the reaction H2O* → OH* + H* on Ru(10-15) precovered with 5.9 C2H5 per nm² (1.35 nm² cell) was studied in rev-vdW-DF2 (remark: this method missed its lab check on clean surfaces' barriers; the layer has a lower arrangement that the search missed; the search may have missed a lower arrangement of the layer; any barrier to entering the layer is left out), where its saddle-point energy with respect to the gaseous reactant equals 0.28 eV.
the bond-breaking step (CH3)3CNH2* → CH3C(CH2)(CH3)NH2* + hydrogen adatom on molybdenum (110) with a preadsorbed C6H6 density of 1.7 nm⁻² (periodic surface cell of 1.75 square nanometres) was studied in optB88-vdW//rev-vdW-DF2 (remark: the same calculation in rev-vdW-DF2 missed its lab check on clean surfaces' barriers; any barrier to entering the layer is left out), where its saddle-point energy with respect to the gaseous reactant equals -0.57 eV.
Within optB88-vdW//rev-vdW-DF2, the reaction Ir(MeCp)(cod)* → Ir(cyclo[CCH2CH2CHCHCH2CH2CH])(MeCp)* + H* on Ir(111) precovered with 3.7 NH per nm² (1.61 nm² cell, cod: 1,5-cyclooctadiene) (remark: the same calculation in rev-vdW-DF2 missed its lab check on clean surfaces' barriers; the layer has a lower arrangement that the search missed; the search may have missed a lower arrangement of the layer; any barrier to entering the layer is left out) is found to have a saddle-point energy with respect to the gaseous reactant of -0.12 eV.
Within r2SCAN+rVV10//rev-vdW-DF2, the reaction N2H4* → NH2NH* + H* on Rh(211) precovered with 1.7 hfac per nm² (1.78 nm² cell, hfac: hexafluoroacetylacetonate) (remark: the same calculation in rev-vdW-DF2 missed its lab check on clean surfaces' barriers; the layer has a lower arrangement that the search missed; the barrier may be too high, as the path starts above the reactants' lowest state; the layer rearranges into a higher form than its reference, and a lower one may exist; the search may have missed a lower arrangement of the layer; any barrier to entering the layer is left out; the slab's lower magnetic state isn't used) is found to have a saddle-point energy with respect to the gaseous reactant of -1.21 eV.